Simulation summary

Formula; Symmetry; Case; Method; Remark; Result
Si; -; Zn_Si-Ga_Si, charge 0, spin 1/2, about Cs symmetry, nucleus: Si with 3 Si at 2.34 to 2.37 Å and 1 Ga at 2.38 Å, 4.53 Å from the atom with the most spin, mean of 2 alike; DD-PBE0 on HSE06 geometries; "probably depends on the cell's size; the isotropic part lacks core polarization"; "isotropic hyperfine interaction with the ²⁹Si nucleus -2.58 MHz; anisotropic ²⁹Si hyperfine constant b (A∥ = a + 2b) -2.91 MHz"
B4C; Cm, no. 8; O_i center, using elemental reference phases for the atomic chemical potentials; r2SCAN with HSE06 band edges; "a lower state may be missing; not checked against measurements"; "formation energy with the Fermi level at midgap -1.75 eV; preferred defect charge q with the electron chemical potential at mid-gap 0.00 e"